formula; symmetry; case; theory; remark; result
tetragonal SnGeO₄; P4̄2₁m; neutral vacant Sn site, supercell size: 24 atoms; PBEsol; -; "total spin moment per cell 3.969 μ_B; largest local spin magnetic moment μ_spin 0.500 μ_B"
monoclinic MgZn₅S₃Te₃; Pm; Cu incorporated on the Zn sublattice (site 2 of 5), 1 out of 10; r2SCAN; doubtful: the moment doesn't fit the electron count, so bands are partly filled on this k-mesh; "total spin moment per cell 0.556 μ_B; largest local spin magnetic moment μ_spin 0.121 μ_B"
tetragonal Li₂ClBr; P4/mmm; neutral interstitial H, supercell size: 32 atoms; PBE; -; "total spin moment per cell 1 μ_B; largest local spin magnetic moment μ_spin 0.218 μ_B"
vacancy-ordered double perovskite cesium tin(IV) chloride; -; neutral vacant Cs site, supercell size: 36 atoms; PBE; doubtful; total spin moment per cell 0.996 μ_B
monoclinic ScGaAl₂N₄; Pm; neutral interstitial H, biaxially strained by +3% in the (010) plane ({11-20} in parent hexagonal indices), supercell of 32 atoms; r2SCAN; -; "total spin moment per cell 1 μ_B; largest local spin magnetic moment μ_spin 0.387 μ_B"
tetragonal Ni₂CdO₄; I4₁/a; Li incorporated on the Cd sublattice, 1 out of 4; HSE06; -; "total spin moment per cell 7 μ_B; largest local spin magnetic moment μ_spin 0.879 μ_B"
zinc-blende gallium phosphide; F4̄3m; neutral Ga on the P site, supercell size: 32 atoms; r2SCAN+D3(BJ); doubtful: the moment doesn't fit the electron count, so bands are partly filled on this k-mesh; "total spin moment per cell 0.889 μ_B; largest local spin magnetic moment μ_spin 0.123 μ_B"
monoclinic RbNaH₂O₂; Pm; P incorporated on the O sublattice (5-fold site), (001) biaxial strain ε∥ = +1% (ordered-cell indexing), 1 of 12 sublattice sites; PBE; -; total spin moment per cell 1 μ_B
β-Si3N4; P63/m; neutral N vacancy (site 2 of 2), 28-atom cell; PBE+D3(BJ); doubtful; "total spin moment per cell 0.433 μ_B; largest local spin magnetic moment μ_spin 0.111 μ_B"
monoclinic SnSi₂O₆; C2/c; neutral vacant Sn site, supercell size: 36 atoms; PBEsol; -; total spin moment per cell 4 μ_B
rhombohedral Al₇AsSb₆; R3m; neutral vacant Al site (site 2 of 7), supercell size: 42 atoms; PBEsol; doubtful: it relaxed to a cell whose proportions differ from the given one's by over 8%; "total spin moment per cell 0.707 μ_B; largest local spin magnetic moment μ_spin 0.075 μ_B"
GeSb₂Se₂Te₂; -; I incorporated on the Te sublattice (3-fold site) in a sheet, 1 out of 8; HSE06; doubtful; "total spin moment per cell 0.000 μ_B; largest local spin magnetic moment μ_spin 0.000 μ_B"
monoclinic SnSi₇C₈; Pm; neutral vacant Si site (site 4 of 7), supercell size: 32 atoms; r2SCAN; doubtful: the moment doesn't fit the electron count, so bands are partly filled on this k-mesh; "total spin moment per cell 1.01 μ_B; largest local spin magnetic moment μ_spin 0.386 μ_B"
cubic Cs₃TeF; Pm3̄m; As incorporated on the Te sublattice, 1 out of 7; r2SCAN; -; "total spin moment per cell 1 μ_B; largest local spin magnetic moment μ_spin 0.750 μ_B"
trigonal InGaP₂; P3m1; neutral vacant P site (next to 3 Ga and 1 In), supercell size: 36 atoms; PBEsol; doubtful; "total spin moment per cell 0.246 μ_B; largest local spin magnetic moment μ_spin 0.022 μ_B"
schiavinatoite (BNbO₄); -; neutral vacant B site, supercell size: 36 atoms; PBE; doubtful: the moment doesn't fit the electron count, so bands are partly filled on this k-mesh; "total spin moment per cell 2.777 μ_B; largest local spin magnetic moment μ_spin 0.427 μ_B"
rhombohedral Hf₃Si₃N₈; R3; neutral vacant N site (next to 1 Si), supercell size: 28 atoms; WC; -; "total spin moment per cell 1 μ_B; largest local spin magnetic moment μ_spin 0.291 μ_B"
monoclinic Mg₂Zn₂SiGeS₈; C2/m; Sb incorporated on the Ge sublattice, 1 out of 4; HSE06; doubtful; total spin moment per cell 1 μ_B
rhombohedral GaZnInO₄; R3m; P incorporated on the O sublattice (next to 1 Ga and 3 In), 1 out of 16; PBEsol; doubtful; "total spin moment per cell 0.368 μ_B; largest local spin magnetic moment μ_spin 0.095 μ_B"
cubic perovskite rubidium magnesium fluoride; Pm3̄m; neutral vacant Mg site, supercell size: 40 atoms; PBE+D3(BJ); -; "total spin moment per cell 1.982 μ_B; largest local spin magnetic moment μ_spin 0.191 μ_B"
trigonal CdZnSSe; P3m1; Cu incorporated on the Zn sublattice, 1 out of 9; HSE06; doubtful; "total spin moment per cell 1 μ_B; largest local spin magnetic moment μ_spin 0.153 μ_B"
BAl3P2As2; P3m1; neutral P vacancy (next to 4 Al), 32-atom cell; PBEsol; doubtful: the moment doesn't fit the electron count, so bands are partly filled on this k-mesh; "total spin moment per cell 0.733 μ_B; largest local spin magnetic moment μ_spin 0.041 μ_B"
rhombohedral Sc₂BiFeO₆; R3; neutral vacant Fe site, supercell size: 40 atoms; SCAN; -; "total spin moment per cell 14 μ_B; largest local spin magnetic moment μ_spin 3.997 μ_B"
rhombohedral bismuth ferrite; R3c; neutral vacant Bi site, supercell size: 40 atoms; RPBE; -; "total spin moment per cell 1 μ_B; largest local spin magnetic moment μ_spin 3.767 μ_B"